{"formula": "Cu2Cr3TaS8", "sg": "Pmna", "xc": "DFT-r2SCAN", "electron effective mass along a [m_e]": 0.35, "effective electron mass in the c direction [m_e]": 0.63, "electron effective mass me* along the b direction [m_e]": 3.3}
{"formula": "PdAsO4", "sg": "C2/c", "xc": "DFT-r2SCAN", "electron effective mass at 16° from c* [m_e]": 10, "electron m* at 16° relative to the a axis [m_e]": 22, "electron effective mass me* along the b direction [m_e]": 24}